{"formula": "orthorhombic Ta4Pd5Au", "sg": "Cmmm, orthorhombic", "xc": "PBEsol", "remark": "without LO-TO splitting", "maximum zone-center phonon frequency (no LO-TO splitting) [cm^-1]": 205}
{"formula": "cubic gallium niobate", "sg": "F-43m, cubic", "case": "-0.75% uniaxial deformation along [110]", "xc": "PBEsol", "remark": "without LO-TO splitting", "maximum zone-center phonon frequency (no LO-TO splitting) [cm^-1]": 1015}
{"formula": "TiMoRu6", "sg": "P4/mmm", "xc": "PET-OMAD-S (machine-learned potential)", "remark": "without LO-TO splitting", "maximum zone-center phonon frequency (no LO-TO splitting) [cm^-1]": 232}
{"formula": "orthorhombic Hf4PtZn", "sg": "Cmmm, orthorhombic", "xc": "PBEsol", "remark": "without LO-TO splitting", "maximum zone-center phonon frequency (no LO-TO splitting) [cm^-1]": 177}